Computed values

Compound & Space group & Functional & Cell volume per atom [Å³/atom] \\
\hline
Li2BaS2 & I4/mmm & DFT-r2SCAN & 20.4 \\
GdRh3H4 & Pm-3n & DFT-r2SCAN & 9.8 \\
Zr2OsPtSb2 & I-42d & DFT-PBE & 21.7 \\
SrAuSi & P-6m2 & DFT-r2SCAN & 24.5 \\
ZnBeS2 & I-42d & DFT-r2SCAN & 16.8 \\
Ba3NiO5 & I4/mcm & r²SCAN+U & 17.0 \\
CaGe2F6 & Pnnm & DFT-PBE & 25.0 \\
K2RhF6 & P-3m1 & DFT-r2SCAN & 14.5 \\